DFT results

DFT (PBEsol) gives the W adatom on pseudomorphic 2 ML Rh/Ir(111) (remark: not checked against measurements; the added element's arrangement is assumed) an Ea for hopping along the fast-diffusion direction of 0.530 eV.

RPBE gives the W monomer on Cu(111) with a quarter of the first-layer atoms replaced by Ti (remark: not checked against measurements; the adatom is metastable, as it's lower once it enters or rearranges the surface; the added element's arrangement is assumed) an Ea for hopping along the fast-diffusion direction of 0.205 eV.

DFT (PBEsol) predicts that a single Mn adatom on Ru(10-10) (remark: the same calculation in r2SCAN+rVV10 missed its lab check on barriers) has an Ea for hopping along the fast-diffusion direction of 0.143 eV and a hopping diffusion barrier E_hop along the next-easiest direction after the easiest of 1.024 eV.

DFT (PBEsol) predicts that an adsorbed Ni monomer on Mo(110) stretched biaxially by 1.5% (remark: not checked against measurements) has an Ea for hopping along the fast-diffusion direction of 0.441 eV.

HSE06//r2SCAN+rVV10 gives a single P adatom on bare monoclinic HfO2(-111) (remark: the same calculation in r2SCAN+rVV10 missed its lab check on barriers) an Ea for hopping along the fast-diffusion direction of 1.487 eV and a hopping diffusion barrier E_hop along the next-easiest direction after the easiest of 1.733 eV.

r2SCAN+rVV10 gives Au/Hf(0001) (single adatom) (remark: this method missed its lab check on barriers; the program warned about an electronic state; the slab's magnetism may be an artefact) an Ea for hopping along the fast-diffusion direction of 0.235 eV.

r2SCAN+rVV10 predicts that a single adatom of Os on a one-layer-thick WSe2 sheet (remark: this method missed its lab check on barriers; the adatom is metastable, as it's lower once it enters or rearranges the surface; assumes that the spin changes freely along the path) has an Ea for hopping along the fast-diffusion direction of 1.058 eV.

HSE06//r2SCAN+rVV10 gives a single S atom adsorbed on monolayer 1T-HfS2 (remark: the same calculation in r2SCAN+rVV10 missed its lab check on barriers) an Ea for hopping along the fast-diffusion direction of 0.675 eV.

r2SCAN+rVV10 gives a single adatom of Co on a one-layer-thick MoSe2 sheet (remark: this method missed its lab check on barriers; assumes that the spin changes freely along the path) an Ea for hopping along the fast-diffusion direction of 0.681 eV.

RPBE predicts that Bi/Ta(110) (single adatom) (remark: the same calculation in r2SCAN+rVV10 missed its lab check on barriers) has an Ea for hopping along the fast-diffusion direction of 0.342 eV.

DFT (PBEsol) predicts that a single Pt adatom on Rh(111) under 3% of biaxial compression (remark: not checked against measurements) has an Ea for hopping along the fast-diffusion direction of 0.188 eV.

rev-vdW-DF2 predicts that a single Ni adatom on monolayer h-BN (remark: the same calculation in r2SCAN+rVV10 missed its lab check on barriers) has an Ea for hopping along the fast-diffusion direction of 0.409 eV.

DFT (PBEsol) predicts that S/Nb(110) (single adatom) (remark: the same calculation in r2SCAN+rVV10 missed its lab check on barriers) has an Ea for hopping along the fast-diffusion direction of 0.659 eV.

DFT (PBEsol) gives a single Sn adatom on H-terminated Si(111) (one H per surface Si atom) (remark: the same calculation in r2SCAN+rVV10 missed its lab check on barriers; it has partly or wholly broken a bond of the surface) an Ea for hopping along the fast-diffusion direction of 0.695 eV.

RPBE predicts that a single Co adatom on Al(111) with Mg in a quarter of its top layer (remark: not checked against measurements; the adatom is metastable, as it's lower once it enters or rearranges the surface; functionals disagree on its spin; the added element's arrangement is assumed) has an Ea for hopping along the fast-diffusion direction of 0.917 eV and an exchange diffusion barrier with a surface atom of 0.013 eV.

r2SCAN+rVV10 gives H/Re(0001) (single adatom) (remark: this method missed its lab check on barriers) an Ea for hopping along the fast-diffusion direction of 0.219 eV.

r2SCAN+rVV10 predicts that a single H adatom on bare InP(110) (remark: this method missed its lab check on barriers) has an Ea for hopping along the fast-diffusion direction of 1.313 eV and a hopping diffusion barrier E_hop along the next-easiest direction after the easiest of 1.467 eV.

DFT (PBEsol) predicts that a single Ag adatom on Pt(111) under 3% of biaxial tension (remark: not checked against measurements) has an Ea for hopping along the fast-diffusion direction of 0.154 eV.

DFT (PBEsol) gives a single Cu adatom on Au(111) under 1.5% of biaxial tension (remark: not checked against measurements) an Ea for hopping along the fast-diffusion direction of 0.131 eV and an exchange diffusion barrier with a surface atom of 0.831 eV.

RPBE predicts that an adsorbed Ru monomer on Ag(111) stretched biaxially by 1.5% (remark: not checked against measurements) has an Ea for hopping along the fast-diffusion direction of 0.019 eV.

HSE06//r2SCAN+rVV10 gives a single adatom of C on a one-layer-thick WS2 sheet (remark: the same calculation in r2SCAN+rVV10 missed its lab check on barriers; assumes that the spin changes freely along the path) an Ea for hopping along the fast-diffusion direction of 0.788 eV.

RPBE predicts that B/Zn(0001) (single adatom) (remark: the same calculation in r2SCAN+rVV10 missed its lab check on barriers; the adatom is metastable, as it's lower once it enters or rearranges the surface; the adatom is partly embedded, or the surface buckles under it) has an Ea for hopping along the fast-diffusion direction of 0.396 eV.

r2SCAN+rVV10 gives Sn adatom on bare TiN(111), Ti-terminated (remark: this method missed its lab check on barriers; the program warned about an electronic state; the slab's magnetism may be an artefact) an Ea for hopping along the fast-diffusion direction of 0.122 eV.

DFT (PBEsol) gives a single Cr atom adsorbed on monolayer 1T-SnS2 (remark: the same calculation in r2SCAN+rVV10 missed its lab check on barriers; a closer site of lower spin may have been missed; the program warned about an electronic state) an Ea for hopping along the fast-diffusion direction of 1.296 eV.